Simulation summary

Crystal & System & Theory & Remark & Isotropic ¹⁴N hyperfine coupling a [MHz] & Axial ¹⁴N hyperfine coupling b (A∥ = a + 2b) [MHz] \\
\hline
aluminum nitride AlN & defect pair of Al-site Ge and Al-site Ga, charge 0, spin 1/2, about Cs symmetry, nucleus: N with 4 Al at 1.88 to 1.89 Å, 4.8 Å from the atom with the most spin & r2SCAN on HSE06 geometries & this charge is never the stable one; rough, as it's sensitive to the k-mesh; in a test radical the isotropic part was over 25% off the all-electron value & 9.57 & 0.35 \\